Computed values

baddeleyite-type hafnium oxide, substitutional technetium impurity at the hafnium site, charge 0, spin 3/2, about C1 symmetry, nucleus: Tc with 6 O at 1.93 to 2.16 Å, part of the defect and with the most spin by hybrid DFT (HSE06) => local spin population from Voronoi analysis 2.452 electrons, s contribution to the site's PAW-sphere spin magnetisation 0.010 electrons, p contribution to the site's PAW-sphere spin magnetisation 0.009 electrons, Nd↑ − Nd↓ in the atom's PAW sphere 2.316 electrons, f-electron spin density integrated over the atomic PAW sphere 0.002 electrons
4H-silicon carbide, scandium–vacancy defect pair (Sc_Si–V_C), 4H polytype, charge 0, spin 1/2, on the hexagonal site of C and the quasi-cubic site of Si, about Cs symmetry, nucleus: Sc with 4 C at 2.13 to 2.91 Å, part of the defect, 2.84 Å from the atom with the most spin by r2SCAN on HSE06 geometries => local spin population from Voronoi analysis 0.154 electrons